Calculations on Ag2BiCl6 (P42/mnm) with r2SCAN+rVV10 yield a ħω_p of 1.33 eV, a Fermi velocity v_F (rms) of 2.00 ×10⁵ m/s, a λ × ρ_0 of 61.5 ×10⁻¹⁶ Ω m², a minimum plasma frequency of 0.47 eV, a maximum Drude plasma frequency of 1.59 eV and a ρ × λ (best axis) of 43.5 ×10⁻¹⁶ Ω m². Calculations on Mg6CuGa (I4/mmm, tetragonal) with DFT (r2SCAN) yield an average atomic basin volume of magnesium from Bader analysis of 15.3 Å³, an average atomic basin volume of copper from Bader analysis of 30.3 Å³ and an average atomic basin volume of gallium from Bader analysis of 35.3 Å³. With DFT (r2SCAN), we obtain for Rb2Mg(SO4)2·6H2O (P21/c, monoclinic) an electric field gradient (EFG) V_zz at rubidium nuclei of 1.38 ×10²¹ V/m², a (V_xx − V_yy)/V_zz at the Rb site of 0.95, an absolute value of eQV_zz/h at the rubidium nucleus of 4.46 MHz, a highest-frequency Rb NQR line of 2.54 MHz, an electric field gradient (EFG) V_zz at magnesium nuclei of -0.97 ×10²¹ V/m² and a (V_xx − V_yy)/V_zz at the Mg site of 0.49. With DFT (r2SCAN), we obtain for Li2LaInO4 (I-42m, tetragonal) an E above hull of 49 meV/atom, an energy of cohesion of 5.05 eV/atom and a ρ_calc of 5.50 g/cm3. With DFT (r2SCAN), we obtain for Ta7Ru6B8 (P6/m, hexagonal) a computed E_g^SOC of 0.00 eV. Calculations on MgZn3 (P63/mmc) with DFT (r2SCAN) yield a Fermi-level density of states of 0.25 per eV per atom. Calculations on BaIrO3 (P63mc, hexagonal) with DFT (r2SCAN) yield a mean atoms-in-molecules (AIM) charge on Ba of 1.65 e, a mean atoms-in-molecules (AIM) charge on Ir of 1.57 e and a mean atoms-in-molecules (AIM) charge on O of -1.07 e. With DFT (r2SCAN), we obtain for ordered PdSn0.5Si0.5 (P21/m, monoclinic) a stiffness coefficient c46 of 8.7 GPa. Calculations on Zr5Mn (Cmmm, orthorhombic) with DFT (r2SCAN) yield a Fermi-level density of states of 0.60 per eV per atom. With DFT (r2SCAN), we obtain for the 193Ir Mössbauer resonance in AgIrS2 (P21/m, monoclinic) an Ir Mössbauer isomer shift with respect to iridium metal of -0.48 mm/s. With r2SCAN+rVV10, we obtain for TlCdBr2Cl (P4/mmm, tetragonal) a valence-band separation E_v1 − E_v2 of 0.10 eV. Calculations on SrYPuO6 (P-31c, trigonal) with DFT (r2SCAN) yield a net magnetization of 0.11 μB per atom. Calculations on Sr2AgAl4Si3 (P-4m2) with DFT (r2SCAN) yield an optical reflectivity R at 450 nm of 56 %, an optical reflectivity R at 550 nm of 54 %, an optical reflectivity R at 633 nm of 55 % and an optical reflectivity R at 650 nm of 56 %. With DFT (r2SCAN), we obtain for Y3CuAl3Sn2 (P-62m, hexagonal) an average atomic basin volume of yttrium from Bader analysis of 16.7 Å³, an average atomic basin volume of copper from Bader analysis of 22.1 Å³, an average atomic basin volume of aluminum from Bader analysis of 17.9 Å³ and an average atomic basin volume of tin from Bader analysis of 35.2 Å³. Calculations on C26H40O2 (P-1, triclinic) with r2SCAN+rVV10 yield a CBM effective mass of 9.60 mₑ. With r2SCAN+rVV10, we obtain for Ba6Ag2AuI3 (C2/m) an electric field gradient (EFG) V_zz at silver nuclei of -0.96 ×10²¹ V/m² and a (V_xx − V_yy)/V_zz at the Ag site of 0.10.